Simulation summary

* tetragonal CrGeO₄ in P4̄2₁m, in the unit cell of MoGeO₄: TASK D(E) averaged from about 0.4 eV below to about 0.4 eV above E_F 0.248 states/eV per atom, near-E_F spin polarization 99.54 %, largest local spin magnetic moment μ_spin 2.607 μB
* tetragonal Ti₄RuCo₄Ni in P4/mmm: PET-OMat-S (machine-learned potential) (remark: without LO-TO splitting) top zone-centre optical mode 336 1/cm